PBEsol on HSE06 geometries predicts that the Mn interstitial (Mn_{i}) in diamond cubic Si (charge +1, spin 2, about C3v symmetry, nucleus: Si with 4 Si at 2.35 to 2.43 Å and 1 Mn at 2.40 Å, 2.4 Å from the atom with the most spin) (remark: the isotropic part lacks core polarization) has an isotropic ²⁹Si hyperfine coupling a of 12.3 MHz and an axial ²⁹Si hyperfine coupling b (A∥ = a + 2b) of 1.45 MHz.
HSE06 gives the H–N complex (H_{i}–N_{C}) in 4H-SiC (P63mc, #186) (4H polytype, charge +1, spin 1/2, on the quasi-cubic site of C, about Cs symmetry, nucleus: Si with 4 C at 1.88 to 1.89 Å, 3.99 Å from the atom with the most spin) (remark: this charge is never the stable one; the isotropic part lacks core polarization) an isotropic ²⁹Si hyperfine coupling a of -23.7 MHz and an axial ²⁹Si hyperfine coupling b (A∥ = a + 2b) of -2.66 MHz.
HSE06 gives the O–vacancy complex (O_{i}–Va_{Si}) in beta-Si3N4 (P63/m, #176) (charge -3, spin 1/2, about Cs symmetry, nucleus: Si with 4 N at 1.72 to 1.75 Å, 2.47 Å from the atom with the most spin, mean of 2 alike) (remark: the isotropic part lacks core polarization) an isotropic ²⁹Si hyperfine coupling a of -2.32 MHz and an axial ²⁹Si hyperfine coupling b (A∥ = a + 2b) of -2.78 MHz.
r²SCAN on HSE06 geometries predicts that a Cr substitutional on Si (Cr_{Si}) in alpha-quartz SiO2 (P3221, #154) (charge -1, spin 3/2, about C2 symmetry, nucleus: Si with 4 O at 1.57 to 1.63 Å, 3.2 Å from the atom with the most spin, mean of 2 alike) (remark: the isotropic part lacks core polarization) has an isotropic ²⁹Si hyperfine coupling a of -10.4 MHz and an axial ²⁹Si hyperfine coupling b (A∥ = a + 2b) of -0.77 MHz.